Compound & Space group & Case & Theory & Result \\
\hline
Co2Fe5 & Fmmm & +1.2% biaxial strain in the (001) plane & PBE & largest Fe–ligand distance in the first coordination shell 2.494 Å; lattice strain Δd/d_0 of the (001) planes -0.881 % \\
NiCo2FeB4 & Pm & at 8 GPa & PBE & largest Fe–ligand distance in the first coordination shell 2.133 Å; volumetric strain -2.663 % \\
NiPtCoFe & Pmm2 & +0.8% uniaxial strain along [010] & PBEsol & largest Fe–ligand distance in the first coordination shell 2.604 Å; average transverse strain -0.311 % \\
MnFeCoNi & Pmm2 & +1.6% uniaxial strain along [100] & PBEsol & largest Fe–ligand distance in the first coordination shell 2.514 Å; average transverse strain -0.339 % \\